* single gas-phase pair of neutral Cr and La atoms, collision: head-on, energy: CM frame, electronic state: lowest found: scalar-relativistic ωB97M-V (remark: not checked against measurements) closest-approach distance at 1 eV 1.826 Å, closest-approach distance at 3 eV 1.715 Å, closest-approach distance at 10 eV 1.540 Å, closest-approach distance at 30 eV 1.330 Å, closest-approach distance at 100 eV 1.077 Å, closest-approach distance at 300 eV 0.853 Å
* B3-type GaN with Sc at 41.7% cation-site occupancy, zero stress, one Ga₂₈Sc₂₀N₄₈ special quasirandom structure (SQS): HSE06 on r²SCAN+rVV10 geometries (remark: not checked against measurements) energy relative to the wurtzite-type (B4) structure 50.9 meV per formula unit
* an O vacancy with added N near the interface of amorphous HfO2 on amorphous InGa3Zn2O8, 1.0 Å into the amorphous HfO2 from interface 1: r2SCAN (remark: one site in one model; includes a wider rearrangement of the stack; the same calculation in HSE06 missed its lab check) (+4/+3) charge transition level above the VBM of amorphous InGa₃Zn₂O₈ 1.24 eV, (+3/-1) charge transition level above the VBM of amorphous InGa₃Zn₂O₈ 1.48 eV
* CO adsorbed on Mo(110) precovered with 10.7 CO per nm², 1.12 nm² cell: rev-vdW-DF2 net Bader charge of the adsorbate -0.42 e, Δφ on adsorption 0.12 eV, highest harmonic vibrational frequency of the adsorbate 1887 cm^-1
* the 180° domain wall on (11-20) in wurtzite Al0.958La0.042N, the armchair inversion boundary, one random arrangement of 240 sites: r²SCAN+rVV10 a_single-domain 3.138 Å, c-axis lattice parameter (single domain) 5.031 Å
* elemental ruthenium in #225, mode I cleavage on (110), fracture between adjacent planes of atoms initially 1.34 Å apart: r2SCAN number of broken bonds per unit area 59.2 per nm², constrained (uniaxial-strain) modulus M normal to the plane 630 GPa
* H/Si(001)-(2×1), reaction SnH4(g) + H* → SnH3* + H2(g) (exchange with a surface group; the molecule's Sn atom gives one of its own H atoms to the leaving group, and takes the surface's) at a surface Si atom, A = 2.36 nm² per surface cell: r²SCAN+rVV10 d(Sn-Si) of the new bond, product 2.57 Å, d(Sn-H) of the new bond, product 1.71 Å
* yttrium-doped wurtzite GaN (8.33% of cation sites), (0001)-oriented film at -3% biaxial strain, single Ga₄₄Y₄N₄₈ special quasirandom structure, monodomain: PBEsol (remark: not checked against measurements) piezoelectric tensor component e33 0.55 C/m², piezoelectric tensor component e31 -0.71 C/m², piezoelectric tensor component e15 -0.50 C/m², e31,eff of a substrate-clamped thin film -0.89 C/m²
* bare Cu(111), Cl atom (in Cl3Si; bonded to Si, and to Cu of the surface) of reacted SiCl4 (split into Cl3Si (on Cu) and Cl (on Cu)), coverage 1.14 per nm²: r²SCAN on r²SCAN+rVV10 geometries (remark: other products may be lower) Bader atomic charge q(Cl) in the electronic ground state -0.72 e, Bader charge of Cl with the core hole (hole charge included) -0.07 e, Bader electrons gained by the adsorbate upon core-hole creation (overestimates the charge transfer) 0.61
* beta-trisilicon tetranitride in #176, V_N, charge 0, spin 1/2, on the N site with 3 Si at a mean 1.73 Å, about Cs symmetry, nucleus: Si with 3 N at 1.73 to 1.74 Å, with the most spin: DD-PBE0 on HSE06 geometries site spin magnetisation (Voronoi-cell integration) 0.444 electrons
* vapor-phase conversion of RhCl(PF₃) into Rh(NH₂)₂Cl(PF₃) via N₂H₄ oxidative addition: r²SCAN-D4 on a saddle from the learned potential OrbMol-v2 (remark: not checked against measurements; DFT didn't confirm this saddle) electronic energy of the transition state for step 2 of 2 on the singlet pathway relative to the separated reactants -76.1 kJ/mol
* bare (0001) face of cobalt, reaction [C5H14NSi]* + Hf(NMe2)4 → NMe2* + [C5H14NSi]Hf(NMe2)3* (Hf(NMe2)4 = tetrakis(dimethylamido)hafnium) at a full inhibitor layer of (dimethylamino)trimethylsilane (bound by SiMe3(NMe2) → SiC5H14N* + ½ H2; 2.0 per nm²), A = 1.47 nm², P = 10 Pa: transition-state theory on optB88-vdW//r²SCAN+rVV10 (remark: not checked against measurements; a structure isn't fully relaxed; from a constrained structure, not a true saddle; with estimated vibrations) log10 of the rate constant from the adsorbed state in s⁻¹ at 250 °C -12.5
* α-aluminium oxide in #167, Ruᵢ, total spin moment of 2 μB in the 0 charge state and 1 μB in the -1 charge state: HISS (remark: the spin is unsure; a lower electronic state was found; one charge is never the lowest (negative U); one vibration describes it poorly; from an extrapolated curve; such barriers missed their lab check, and real ones can be far lower) Marcus barrier for conduction-band electron capture by the 0 charge state 0.11 eV, hole capture barrier from Marcus theory (initial charge state -1) 1.77 eV
* scandium trialuminide in #221, vacancy-mediated migration of Rh, substitutional on the Al site, paired with V_Al: optB86b-vdW on r²SCAN geometries (remark: the same calculation in r2SCAN missed its lab check) Ea for diffusion at constant cv 1.71 eV
* gas-phase reaction ZrCp(NMe2)3 → ZrCpH(NMe2)2 + MeN=CH2: CCSD(T)//PBE0-D3(BJ) (remark: not checked against measurements) enthalpy change of the reaction at 298 K 177.3 kJ/mol
* dissociation of TaI₃* into TaI₂* and I* on N-terminated ε-TaN(10-11): RPBE//rev-vdW-DF2 (remark: this method puts whole depositions too far uphill) ΔE of reaction with adsorbates at infinite separation -0.24 eV